DFT results

ferroelectric LiTaO3 (space group R3c), at 5 GPa | r2SCAN (remark: without LO-TO splitting) | highest phonon wavenumber at q = 0 (without LO–TO splitting): 933 cm-1
ordered In0.8Ga0.2P0.6Sb0.4 (space group R3m, no. 160), at 4 GPa | MACE-MPA-0 (machine-learned potential) (remark: without LO-TO splitting) | highest phonon wavenumber at q = 0 (without LO–TO splitting): 338 cm-1
AlIrHf (space group F-43m, no. 216) | PBEsol (remark: without LO-TO splitting) | highest phonon wavenumber at q = 0 (without LO–TO splitting): 253 cm-1
Ga3Ir4Ge (space group P4/mmm, no. 123) | r2SCAN (remark: without LO-TO splitting) | highest phonon wavenumber at q = 0 (without LO–TO splitting): 237 cm-1
PbCdSe2 (space group P4/nmm) | GAM (remark: without LO-TO splitting) | highest phonon wavenumber at q = 0 (without LO–TO splitting): 155 cm-1
ordered K2Si0.5Ge0.5Sb2 (space group I222, no. 23) | LDA (remark: without LO-TO splitting) | highest phonon wavenumber at q = 0 (without LO–TO splitting): 335 cm-1
In2K3Br5 (space group I4/mmm, no. 139), +3.38% shear strain between [110] and [001] | CAM-B3LYP (remark: without LO-TO splitting) | highest phonon wavenumber at q = 0 (without LO–TO splitting): 135 cm-1
cubic CaSiO3 perovskite (space group Pm-3m, no. 221), +4.5% biaxial strain in the (110) plane | B1WC (remark: without LO-TO splitting) | highest phonon wavenumber at q = 0 (without LO–TO splitting): 720 cm-1